Simulation summary

Cu3B7O13Br (F-43c) by r²SCAN+U => minimum B–O interatomic distance 1.43 Å, minimum Cu–O interatomic distance 2.00 Å, minimum Cu–Br interatomic distance 2.99 Å
tetragonal Ni$_{2}$MgCe$_{2}$ (P4/mbm, #127) by r2SCAN meta-GGA => distance between nearest nickel atoms 2.73 Å, minimum Ce–Ni interatomic distance 2.81 Å, minimum Mg–Ni interatomic distance 2.98 Å
rhombohedral Mg$_{3}$PoO$_{6}$ (R$\bar{3}$, #148) by r2SCAN meta-GGA => minimum Mg–O interatomic distance 2.03 Å, minimum Po–O interatomic distance 2.03 Å
hexagonal Sn$_{6}$Fe$_{6}$Hf (P6/mmm, #191) by r2SCAN meta-GGA => distance between nearest iron atoms 2.68 Å, minimum Fe–Sn interatomic distance 2.70 Å, minimum Hf–Sn interatomic distance 2.92 Å
monoclinic Zn$_{2}$Au$_{3}$Pd (C2/m, #12) by r2SCAN meta-GGA => minimum Au–Zn interatomic distance 2.58 Å, minimum Pd–Zn interatomic distance 2.65 Å
tetragonal ScYAs$_{2}$ (P4/mmm, #123) by r2SCAN meta-GGA => minimum Sc–As interatomic distance 2.83 Å, minimum Y–As interatomic distance 2.83 Å
LaZn4Ga2 (Cmmm) by r2SCAN meta-GGA => distance between nearest gallium atoms 2.52 Å, minimum Zn–Ga interatomic distance 2.53 Å, minimum La–Ga interatomic distance 3.25 Å
tetragonal Ga$_{4}$Ru$_{5}$Cr (P4/mmm, #123) by r2SCAN meta-GGA => minimum Ru–Ga interatomic distance 2.57 Å, minimum Cr–Ru interatomic distance 2.58 Å
rhombohedral InZr$_{3}$N (R$\bar{3}$c, #167) by r2SCAN meta-GGA => minimum Zr–N interatomic distance 2.26 Å, minimum Zr–In interatomic distance 3.05 Å
tetragonal BiNi$_{2}$LaAs (P4/nmm, #129) by r2SCAN meta-GGA => minimum Ni–As interatomic distance 2.41 Å, minimum Ni–Bi interatomic distance 2.60 Å, minimum La–As interatomic distance 3.20 Å
orthorhombic Sc$_{2}$LaO$_{4}$ (Cmcm, #63) by r2SCAN meta-GGA => minimum Sc–O interatomic distance 2.09 Å, minimum La–O interatomic distance 2.43 Å
Pd2PtGe (P4/mmm) by r2SCAN meta-GGA => distance between nearest palladium atoms 2.74 Å, minimum Pt–Ge interatomic distance 2.74 Å
orthorhombic InO$_{2}$H (Pnnm, #58) by r2SCAN meta-GGA => minimum O–H interatomic distance 1.21 Å, minimum In–O interatomic distance 2.18 Å
cubic HfInAg$_{3}$Te$_{4}$ (P$\bar{4}$3m, #215) by r²SCAN+rVV10 => minimum Hf–Te interatomic distance 2.72 Å, minimum Ag–Te interatomic distance 2.86 Å, minimum In–Te interatomic distance 3.11 Å
rhombohedral PbFeZrP$_{3}$O$_{12}$ (R3c, #161) by r²SCAN+U => minimum P–O interatomic distance 1.53 Å, minimum Fe–O interatomic distance 1.94 Å, minimum Zr–O interatomic distance 2.06 Å, minimum Pb–O interatomic distance 2.36 Å
orthorhombic Ti$_{5}$ON$_{4}$ (Immm, #71) by r2SCAN meta-GGA => minimum Ti–N interatomic distance 2.06 Å, minimum Ti–O interatomic distance 2.12 Å